r2SCAN predicts that the monoclinic Pd1 Pt1 Si2(001) surface (#11) (18.2 Å thick film) has a work function φ of 4.78 eV.